bare GaN(10-10), surface Ga atom (bonded to 3 N, and to O of the adsorbate; level with the adsorbate-free surface's top heavy atom; Ga-N 1.91 to 1.94 Å, Ga-adsorbate O 2.08 Å) beside intact adsorbed CO2, coverage 1.01 per nm²; PBEsol ΔSCF on r2SCAN+rVV10 geometries (remark: its lab check passed, but had no case like this); binding energy offset of the gallium 2p3/2 photoemission peak from the substrate's own peak: 1.00 eV
WCl5(g) + 3/2 Si3H8(g) → WSi2(s) + 5/2 SiCl2(g) + 6 H2(g); CCSD(T) with measured sublimation enthalpies and rev-vdW-DF2's formation energy of the solid; enthalpy of reaction at 298 K: -2.11 eV
MgO, B on the Mg site neighboring Ga on the Mg site, charge +2, atom: O with 1 B at 1.41 Å and 4 Mg at 2.18 to 2.24 Å, 1.4 Å from the defect; HSE06 ΔSCF on r2SCAN geometries (remark: such values missed their lab check); ΔBE(O 1s) vs. defect-free bulk: 2.67 eV
Sn substituting for one Al atom at a depth of 5.7 Å in Al-terminated NiAl(100); rev-vdW-DF2 (remark: this method missed its lab check on pure metals; the clean slab may be magnetic); energy to substitute tin for aluminum, with solid α-tin and solid aluminum as reservoirs: 1.69 eV